Computed values

Compound & Symmetry & Case & Method & Remark & Cell volume per atom [Å³ per atom] \\
\hline
Ag3 Ni3 Sn2 & P4mm & -3.6% (001) biaxial strain & PET-OMat-S (machine-learned potential) & doubtful: it relaxed to a cell whose proportions differ from the given one's by over 8% & 15.8 \\